Simulation summary

[r²SCAN] BaWO4 (P21/c, no. 14), at 300 K: heat-carrier mean free path (median) = 8.3 nm, v_median of heat-carrying phonons = 1.7 km s⁻¹, median lifetime of heat-carrying phonons = 4.3 ps
[r²SCAN] Ca3PtO6 (R-3, no. 148), at 600 K: heat-carrier mean free path (median) = 25 nm, v_median of heat-carrying phonons = 2.8 km s⁻¹, median lifetime of heat-carrying phonons = 7.5 ps